Computed values

monoclinic HfZrFe₇ (No. 8), 1/1 superlattice / PET-OMat-S (machine-learned potential) / G_VRH: 49.29 GPa / isotropic Young's modulus in the Voigt–Reuss–Hill (VRH) scheme: 133.3 GPa / frequency of the highest optical mode at Γ in the computed cell: 356.4 cm-1 / ν (Hill average): 0.352 / polycrystalline longitudinal sound velocity: 4.883 km s⁻¹ / vt (polycrystal): 2.332 km s⁻¹
monoclinic U₂SbAsSe₂ (No. 11), 2/2 superlattice / DFT-LDA / density of states N(E) averaged over approximately EF ± 0.4 eV: 1.956 states/eV per atom / spin polarization P close to the Fermi level: 78.90 % / highest spin magnetic moment among all atomic sites: 2.071 μ_B
tetragonal PbZnSbF (No. 129) / GGA-PBEsol / cell volume per atom: 21.1 Å³ per atom
tetragonal SnPbTe₂ (No. 123), 3/3 superlattice / GGA-PBEsol (remark: doubtful: the gap is so narrow that the bands may be crossed or inverted) / theoretical band gap: 0.11 eV